Computed values

DFT-HSE06 predicts that Ga$_{4}$Sb$_{3}$As (space group Cm) has an energy of mixing from GaAs and GaSb in the P63mc structure of 25.64 meV/atom.